Within r2SCAN, NbPt6Ag (No. 123) is found to have a mean Bader effective charge QB of Nb of 1.77 e, a mean Bader effective charge QB of Pt of -0.34 e and a mean Bader effective charge QB of Ag of 0.28 e.
HoFeSi (No. 129) was studied in r2SCAN, where its L* equals 71, its colour parameter a* equals 6, its b* (CIELAB color) equals 4 and its colour coordinate C* (CIELAB) equals 7.
Within r2SCAN, TiPd2Au6 (No. 12) is found to have an ε1 at 633 nm of -6.3 and an ε2 at 633 nm of 42.
NiAuF (No. 31) was studied in r2SCAN, where its Ni 3d electron count per atom (filled states) equals 8.4, its nickel 3d band centre (filled states only, Fermi level at zero) equals -2.73 eV, its Au 5d electron count per atom (filled states) equals 9.7, its gold 5d band centre (filled states only, Fermi level at zero) equals -4.43 eV, its F 2p electron count per atom (filled states) equals 5.7 and its fluorine 2p band centre (filled states only, Fermi level at zero) equals -6.64 eV.
SbOF3 (No. 71) was studied in r²SCAN+rVV10, where its effective valence band density of states (300 K) equals 3e+21 per cm³ and its valence-band separation Ev1 − Ev2 equals 0.34 eV.
Ti5Mn4 (No. 164) was studied in r2SCAN, where its resistivity × MFP, worst axis equals 18.5 ×10⁻¹⁶ Ω m² and its degree of spin polarization of the current equals -3 %.
Ca3Ag2In9 (No. 71) was studied in r2SCAN, where its K0 equals 51 GPa.
Zn2As2O7 (No. 12) was studied in r²SCAN shifted to the HSE06 gap, where its photon energy hν at the 1 per micron onset of direct absorption equals 4.81 eV, its calculated E_onset − Eg equals 0.64 eV, its photon energy hν at the 10 per micron onset of direct absorption equals 5.84 eV, its direct optical absorption coefficient α at λ = 589 nm equals 0.00 per μm and its theoretical maximum power conversion efficiency of a 0.5 μm thick solar cell from direct absorption equals 0.0 %.
Within r2SCAN, Zr2NiPd (No. 38) is found to have a ħω_p of 3.57 eV, a Fermi-surface rms average of vF of 4.10 ×10⁵ m/s, a ρ0 × λ of 16.6 ×10⁻¹⁶ Ω m², a ħω_p,min of 3.16 eV, a largest principal plasma frequency of 3.98 eV and a ρλ product along the best axis of 13.1 ×10⁻¹⁶ Ω m².
Within r²SCAN with spin–orbit coupling, SiP2O7 (No. 2) is found to have a SOC-induced valence-band spin splitting of 0.00 meV, an α (VB spin splitting) of 0.00 eV Å, a conduction-band spin splitting of 0.00 meV and a coefficient α of the linear-in-k spin splitting in the conduction band of 0.00 eV Å.
Within HSE06, pilsenite (Bi4Te3) (R-3m) is found to have a calculated band gap of 0.00 eV.
SrAl2SiS6 (C2/c) was studied in r²SCAN+rVV10, where its K0 equals 32 GPa.
Within r2SCAN, La8CoPt2 (No. 12) is found to have a calculated band-gap energy (incl. SOC) of 0.00 eV.
ZrRh (No. 62) was studied in r2SCAN, where its L* equals 76, its colour parameter a* equals 0.00, its b* (CIELAB color) equals 0.00 and its colour coordinate C* (CIELAB) equals 0.00.
Within r2SCAN, Ca2ZrTiN4 (No. 10) is found to have an elastic modulus c11 of 382 GPa, an elastic modulus c12 of 95.2 GPa, an elastic modulus c13 of 76.7 GPa, an elastic modulus c22 of 377 GPa, an elastic modulus c23 of 78.2 GPa and an elastic modulus c33 of 381 GPa.
Within r2SCAN, SrIn6Sn4 (No. 187) is found to have a Vzz at the Sr nucleus of -1.46 ×10²¹ V/m², a (Vxx − Vyy)/Vzz at the Sr site of 0.00, a magnitude of CQ(Sr) of 10.8 MHz and a frequency of the uppermost Sr NQR line of 1.80 MHz.